DFT results

Calculations on CdHgMg4S2Te3Se in Cm (2 + 2 superlattice) with DFT-HSE06 yield an avg. distance from Hg to its 4 NNs of 2.748 Å and an avg. distance from Cd to its 4 NNs of 2.742 Å.